{"formula": "amorphous Ga-Zn oxide (Ga:Zn = 2:1)", "case": "Zn atom (bonded to 4 O at 1.89 to 2.00 Å), defect-free, quenched sample 8", "xc": "r2SCAN with semicore states", "remark": "such values missed their lab check; a learned potential made the glass; the sign means little, as η is near 1", "quadrupole coupling C_Q of ⁶⁷Zn [MHz]": 20.8}
{"formula": "amorphous oxide with a metal composition of In:Ga:Zn = 2:1:3", "case": "Zn atom (bonded to 4 O; 2.57 Å from the defect) at an O vacancy holding two H (charge +2; as one H on metal and a hydroxyl; the missing O was bonded to 2 In and 2 Zn; nearest metals In at 2.1 Å, In at 2.2 Å, Zn at 2.6 Å, Zn at 3.1 Å and Zn at 3.2 Å)", "xc": "LAK on r2SCAN geometries", "remark": "such values missed their lab check; a learned potential made the glass", "quadrupole coupling C_Q of ⁶⁷Zn [MHz]": -23.1}
{"formula": "amorphous oxide with a metal composition of In:Ga:Zn = 1:3:6", "case": "Zn atom (bonded to 4 O; 2.97 Å from the defect) at interstitial H (charge +1; as a hydroxyl; nearest metals Zn at 2.4 Å, Zn at 2.4 Å, Zn at 2.5 Å, Ga at 2.6 Å and Zn at 2.6 Å)", "xc": "LAK on r2SCAN geometries", "remark": "such values missed their lab check; a learned potential made the glass", "quadrupole coupling C_Q of ⁶⁷Zn [MHz]": -14.6}
{"formula": "amorphous Ga-Zn-O with Ga:Zn = 1:5", "case": "Zn atom (bonded to 4 O at 1.94 to 2.03 Å) (the lower in coupling of 2 such), pristine, quenched model 5", "xc": "LAK on r2SCAN geometries", "remark": "such values missed their lab check; a learned potential made the glass", "quadrupole coupling C_Q of ⁶⁷Zn [MHz]": 18.6}
{"formula": "amorphous Ga-Zn-O with Ga:Zn = 5:1", "case": "Zn atom (neighbours O at 1.89, 2.09 and 2.11 Å; H at 1.67 Å; nearest metal Ga at 2.70 Å; 1.67 Å from the defect) at an O vacancy holding one H (charge -1; as H on metal; the missing O was bonded to 2 Ga and 1 Zn; nearest metals Ga at 1.4 Å, Ga at 1.8 Å, Zn at 2.8 Å, Ga at 3.2 Å and Ga at 3.3 Å)", "xc": "HSE06 on r2SCAN geometries", "remark": "such values missed their lab check; a learned potential made the glass; metals trap two of the electrons", "quadrupole coupling C_Q of ⁶⁷Zn [MHz]": -27.8, "field-gradient asymmetry η": 0.24}
{"formula": "amorphous In-Zn oxide (In:Zn = 1:2)", "case": "Zn atom (neighbours O at 1.98, 1.99, 2.17 and 2.20 Å; H at 1.67 Å; nearest metal Zn at 2.92 Å; 1.67 Å from the defect) at interstitial H (charge -1; as H on metal; nearest metals Zn at 1.7 Å, Zn at 2.0 Å, In at 2.0 Å, In at 2.8 Å and Zn at 3.3 Å)", "xc": "r²SCAN", "remark": "such values missed their lab check; a learned potential made the glass; it may ionize in a larger cell; usually not the lowest form at this charge", "quadrupole coupling C_Q of ⁶⁷Zn [MHz]": -19.3, "field-gradient asymmetry η": 0.74}
{"formula": "amorphous Ga-Zn-O with Ga:Zn = 1:1", "case": "Zn atom (bonded to 4 O; 3.69 Å from the defect) at an O vacancy (charge 0; the missing O was bonded to 2 Ga and 1 Zn; nearest metals Ga at 1.2 Å, Ga at 1.7 Å, Zn at 2.7 Å, Ga at 3.1 Å and Zn at 3.3 Å)", "xc": "r²SCAN", "remark": "such values missed their lab check; a learned potential made the glass", "quadrupole coupling C_Q of ⁶⁷Zn [MHz]": 26.5, "field-gradient asymmetry η": 0.47}
{"formula": "amorphous In-Zn-O with In:Zn = 1:5", "case": "Zn atom (bonded to 4 O at 1.95 to 2.03 Å), pristine, quenched model 5", "xc": "LAK on r2SCAN geometries", "remark": "such values missed their lab check; a learned potential made the glass", "quadrupole coupling C_Q of ⁶⁷Zn [MHz]": 19.1}
{"formula": "amorphous oxide with a metal composition of In:Ga:Zn = 1:4:1", "case": "Zn atom (bonded to 4 O at 1.87 to 2.12 Å), pristine, quenched model 4", "xc": "r2SCAN with semicore states", "remark": "such values missed their lab check; a learned potential made the glass", "quadrupole coupling C_Q of ⁶⁷Zn [MHz]": 29.2}
{"formula": "amorphous In-Ga-Zn oxide (In:Ga:Zn = 1:2:1)", "case": "Zn atom (bonded to 4 O; 2.58 Å from the defect) at an O vacancy with two H 2.2 and 4.7 Å away (charge +2; as one H on metal and a hydroxyl; the missing O was bonded to 2 In, 1 Ga and 1 Zn; the metals nearest to the vacant site are Zn at 2.0 Å, Ga at 2.1 Å, In at 2.5 Å, In at 2.9 Å and Ga at 3.2 Å)", "xc": "r²SCAN", "remark": "such values missed their lab check; a learned potential made the glass", "quadrupole coupling C_Q of ⁶⁷Zn [MHz]": -22.0, "field-gradient asymmetry η": 0.53}
{"formula": "amorphous oxide with a metal composition of In:Ga:Zn = 1:1:4", "case": "Zn atom (bonded to 4 O; 2.43 Å from the defect) at interstitial H (charge +1; as a hydroxyl; nearest metals Zn at 2.4 Å, In at 2.5 Å, Zn at 2.5 Å, In at 2.6 Å and Zn at 2.7 Å)", "xc": "HSE06 on r2SCAN geometries", "remark": "such values missed their lab check; a learned potential made the glass; includes a lasting rearrangement of the glass", "quadrupole coupling C_Q of ⁶⁷Zn [MHz]": 22.8}
{"formula": "amorphous oxide with a metal composition of In:Ga:Zn = 1:1:2", "case": "Zn atom (neighbours O at 1.88, 2.06 and 2.07 Å; H at 1.61 Å; nearest metal Zn at 2.76 Å; 1.61 Å from the defect) at an O vacancy holding two H (charge 0; as two H on metals; the missing O was bonded to 1 In, 1 Ga and 2 Zn; nearest metals In at 2.1 Å, Zn at 2.1 Å, Zn at 2.1 Å, Ga at 2.5 Å and Zn at 3.4 Å)", "xc": "HSE06 on r2SCAN geometries", "remark": "such values missed their lab check; a learned potential made the glass", "quadrupole coupling C_Q of ⁶⁷Zn [MHz]": 25.1, "field-gradient asymmetry η": 0.89}
{"formula": "amorphous In-Zn-O with In:Zn = 1:3", "case": "Zn atom (neighbours O at 1.87, 1.89 and 1.90 Å; nearest metal Zn at 2.72 Å; 3.52 Å from the defect) at interstitial H (charge +1; as a hydroxyl; nearest metals Zn at 2.3 Å, Zn at 2.5 Å, In at 2.6 Å, In at 2.9 Å and Zn at 2.9 Å)", "xc": "LAK on r2SCAN geometries", "remark": "such values missed their lab check; a learned potential made the glass; includes a lasting rearrangement of the glass", "quadrupole coupling C_Q of ⁶⁷Zn [MHz]": 55.7, "field-gradient asymmetry η": 0.21}
{"formula": "amorphous In-Zn-O with In:Zn = 5:1", "case": "Zn atom (bonded to 5 O; 2.51 Å from the defect) at interstitial H (charge +1; as a hydroxyl; nearest metals Zn at 2.5 Å, Zn at 2.5 Å, In at 2.7 Å, In at 2.7 Å and In at 2.8 Å)", "xc": "HSE06 on r2SCAN geometries", "remark": "such values missed their lab check; a learned potential made the glass", "quadrupole coupling C_Q of ⁶⁷Zn [MHz]": -17.6}
{"formula": "amorphous In-Zn-O with In:Zn = 2:1", "case": "Zn atom (bonded to 4 O at 1.97 to 2.04 Å), pristine, quenched model 7", "xc": "r2SCAN with semicore states", "remark": "such values missed their lab check; a learned potential made the glass", "quadrupole coupling C_Q of ⁶⁷Zn [MHz]": 14.7}
{"formula": "amorphous oxide with a metal composition of In:Ga:Zn = 5:1:3", "case": "Zn atom (bonded to 4 O; 2.54 Å from the defect) at interstitial H (charge -1; as a hydroxyl; nearest metals Zn at 2.5 Å, Zn at 2.8 Å, In at 2.8 Å, In at 2.8 Å and Zn at 2.8 Å)", "xc": "r²SCAN", "remark": "such values missed their lab check; a learned potential made the glass; it may ionize in a larger cell; metals trap two of the electrons, and in HSE06 such forms are almost never as stable as charge +1; includes a lasting rearrangement of the glass", "quadrupole coupling C_Q of ⁶⁷Zn [MHz]": 26.2, "field-gradient asymmetry η": 0.12}
{"formula": "low-density a-InGaZnO4 (ρ = 5.24 g/cm³)", "case": "Zn atom (bonded to 4 O; 2.46 Å from the defect) at an O vacancy with one H 4.2 Å away (charge -1; as H on metal; the missing O was bonded to 2 In and 1 Zn; the metals nearest to the vacant site are In at 1.6 Å, In at 1.8 Å, Zn at 2.2 Å, Zn at 2.6 Å and In at 3.4 Å)", "xc": "HSE06 on r2SCAN geometries", "remark": "such values missed their lab check; a learned potential made the glass; metals trap two of the electrons, and in HSE06 such forms are almost never as stable as charge +1", "quadrupole coupling C_Q of ⁶⁷Zn [MHz]": 20.7}
{"formula": "amorphous In-Ga-Zn oxide (In:Ga:Zn = 5:1:6)", "case": "Zn atom (bonded to 4 O; 2.00 Å from the defect) at an O vacancy (charge +2; the missing O was bonded to 4 Zn; nearest metals Zn at 2.0 Å, Zn at 2.1 Å, Zn at 2.1 Å, Zn at 2.3 Å and Ga at 3.3 Å)", "xc": "HSE06 on r2SCAN geometries", "remark": "such values missed their lab check; a learned potential made the glass", "quadrupole coupling C_Q of ⁶⁷Zn [MHz]": 34.5}
{"formula": "amorphous oxide with a metal composition of In:Ga:Zn = 2:3:1", "case": "Zn atom (bonded to 4 O at 1.91 to 1.99 Å), pristine, quenched model 4", "xc": "LAK on r2SCAN geometries", "remark": "such values missed their lab check; a learned potential made the glass", "quadrupole coupling C_Q of ⁶⁷Zn [MHz]": 5.0}
{"formula": "amorphous In-Ga-Zn oxide (In:Ga:Zn = 2:1:2)", "case": "Zn atom (bonded to 4 O; 3.13 Å from the defect) at interstitial H (charge -1; as a hydroxyl; nearest metals In at 2.6 Å, In at 2.6 Å, Zn at 2.8 Å, In at 2.9 Å and Zn at 3.1 Å)", "xc": "HSE06 on r2SCAN geometries", "remark": "such values missed their lab check; a learned potential made the glass; it may ionize in a larger cell; metals trap two of the electrons, and in HSE06 such forms are almost never as stable as charge +1", "quadrupole coupling C_Q of ⁶⁷Zn [MHz]": -26.9}
{"formula": "amorphous Ga-Zn oxide (Ga:Zn = 1:2)", "case": "Zn atom (bonded to 3 O and 1 H; to 4 O without the defect; 1.76 Å from the defect) at an O vacancy holding one H (charge +1; as H on metal; the missing O was bonded to 1 Ga and 2 Zn; nearest metals Ga at 1.7 Å, Zn at 1.9 Å, Zn at 3.3 Å, Zn at 3.3 Å and Ga at 3.3 Å)", "xc": "LAK on r2SCAN geometries", "remark": "such values missed their lab check; a learned potential made the glass", "quadrupole coupling C_Q of ⁶⁷Zn [MHz]": 16.1}
{"formula": "amorphous oxide with a metal composition of In:Ga:Zn = 3:1:1", "case": "Zn atom (bonded to 3 O; to 4 O without the defect; 2.48 Å from the defect) at an O vacancy (charge 0; the missing O was bonded to 3 In and 1 Zn; nearest metals In at 2.0 Å, In at 2.1 Å, Zn at 2.5 Å, In at 2.7 Å and Zn at 2.9 Å)", "xc": "HSE06 on r2SCAN geometries", "remark": "such values missed their lab check; a learned potential made the glass; it may ionize in a larger cell", "quadrupole coupling C_Q of ⁶⁷Zn [MHz]": 42.6}
{"formula": "amorphous oxide with a metal composition of In:Ga:Zn = 3:1:2", "case": "Zn atom (bonded to 6 O; 3.64 Å from the defect) at an O vacancy holding one H (charge +1; as H on metal; the missing O was bonded to 1 In and 2 Zn; nearest metals Zn at 1.9 Å, Zn at 2.0 Å, In at 2.1 Å, In at 3.3 Å and Ga at 3.4 Å)", "xc": "HSE06 on r2SCAN geometries", "remark": "such values missed their lab check; a learned potential made the glass", "quadrupole coupling C_Q of ⁶⁷Zn [MHz]": 13.8}
{"formula": "amorphous In-Zn oxide (In:Zn = 1:1)", "case": "Zn atom (bonded to 4 O at 1.96 to 2.05 Å), defect-free, quenched sample 6", "xc": "r2SCAN with semicore states", "remark": "such values missed their lab check; a learned potential made the glass", "quadrupole coupling C_Q of ⁶⁷Zn [MHz]": 15.2}